{"formula": "hexagonal Ca₆PdSb₂", "sg": "P6̄2m", "xc": "MACE-MPA-0 (machine-learned potential)", "bulk modulus B0 [GPa]": 36}